DFT results

We ran r2SCAN on SrGaSn in P3m1, no. 156 and found that its bandwidth of hyperbolic dispersion is 0.11 eV, its CIE 1976 a,b chroma is 8, its CIELAB L* is 73, its a* is 7, its b* color value (+ yellow, − blue) is 5 and its lowest plasma energy ħω_p over all polarisations is 3.56 eV.
We ran r2SCAN on SrSn<sub>2</sub>Bi<sub>2</sub> in R-3m, no. 166 and found that its bandwidth of hyperbolic dispersion is 0.00 eV, its CIE 1976 a,b chroma is 4, its CIELAB L* is 81, its a* is -1, its b* color value (+ yellow, − blue) is -4 and its α<sub>sol</sub> (flat surface) is 44 %.
When LiBa<sub>2</sub>Ge<sub>3</sub> in P6/mmm, no. 191 is calculated with r2SCAN, the bandwidth of hyperbolic dispersion is 0.00 eV, the CIE 1976 a,b chroma is 5, the CIELAB L* is 66, the a* is 3, the b* color value (+ yellow, − blue) is -4 and the lowest plasma energy ħω_p over all polarisations is 1.61 eV.
We ran r2SCAN on ScCo2Ge2 in I4/mmm and found that its bandwidth of hyperbolic dispersion is 0.00 eV, its CIE 1976 a,b chroma is 5, its CIELAB L* is 71, its a* is 4, its b* color value (+ yellow, − blue) is -3 and its lowest plasma energy ħω_p over all polarisations is 3.10 eV.
We ran r2SCAN on Pt<sub>2</sub>ZrAl in P6<sub>3</sub>/mmc, no. 194 and found that its bandwidth of hyperbolic dispersion is 0.12 eV, its CIE 1976 a,b chroma is 11, its CIELAB L* is 69, its a* is 0.00, its b* color value (+ yellow, − blue) is -11 and its lowest plasma energy ħω_p over all polarisations is 3.14 eV.
When CaNi<sub>4</sub>B in P6/mmm, no. 191 is calculated with r2SCAN, the bandwidth of hyperbolic dispersion is 0.00 eV, the CIE 1976 a,b chroma is 3, the CIELAB L* is 80, the a* is 1, the b* color value (+ yellow, − blue) is 2 and the lowest plasma energy ħω_p over all polarisations is 3.12 eV.
We ran r2SCAN on V<sub>2</sub>B<sub>3</sub> in Cmcm, no. 63 and found that its bandwidth of hyperbolic dispersion is 0.00 eV, its CIE 1976 a,b chroma is 1, its CIELAB L* is 77, its a* is 1, its b* color value (+ yellow, − blue) is 1 and its lowest plasma energy ħω_p over all polarisations is 4.10 eV.
When Pt<sub>2</sub>NiSi in I4/mcm, no. 140 is calculated with r2SCAN, the bandwidth of hyperbolic dispersion is 0.00 eV, the CIE 1976 a,b chroma is 2, the CIELAB L* is 82, the a* is 0.00, the b* color value (+ yellow, − blue) is 2 and the lowest plasma energy ħω_p over all polarisations is 1.63 eV.
We ran r2SCAN on In<sub>4</sub>NbMoS<sub>4</sub> in P-6m2, no. 187 and found that its bandwidth of hyperbolic dispersion is 0.27 eV, its CIE 1976 a,b chroma is 9, its CIELAB L* is 77, its a* is 7, its b* color value (+ yellow, − blue) is 5 and its lowest plasma energy ħω_p over all polarisations is 1.17 eV.
We ran r2SCAN on Mg<sub>4</sub>Pt<sub>5</sub>ZnGe<sub>5</sub> in Pnma, no. 62 and found that its bandwidth of hyperbolic dispersion is 0.00 eV, its CIE 1976 a,b chroma is 5, its CIELAB L* is 77, its a* is 4, its b* color value (+ yellow, − blue) is 2 and its lowest plasma energy ħω_p over all polarisations is 3.58 eV.
We ran r2SCAN+rVV10 on NaZr<sub>2</sub>Te<sub>6</sub> in Pmm2, no. 25 and found that its bandwidth of hyperbolic dispersion is 1.11 eV, its CIE 1976 a,b chroma is 5, its CIELAB L* is 65, its a* is 4, its b* color value (+ yellow, − blue) is -3 and its lowest plasma energy ħω_p over all polarisations is 0.33 eV.
We ran r2SCAN on TiP-type ZrP and found that its bandwidth of hyperbolic dispersion is 0.00 eV, its CIE 1976 a,b chroma is 10, its CIELAB L* is 76, its a* is 0.00, its b* color value (+ yellow, − blue) is 10 and its lowest plasma energy ħω_p over all polarisations is 2.49 eV.